[LAK on r²SCAN geometries] a-InGaZnO4, O atom (bonded to 1 Ga and 2 Zn; 3.21 Å from the defect) at an O vacancy holding two H (charge +2; as one H on metal and a hydroxyl; the missing O was bonded to 1 In, 1 Ga and 1 Zn; nearest metals Ga at 1.8 Å, In at 2.4 Å, Zn at 2.5 Å, Zn at 3.0 Å and Ga at 3.6 Å) (remark: such values missed their lab check; a learned potential made the glass): ¹⁷O QCC (C_Q) = 3.96 MHz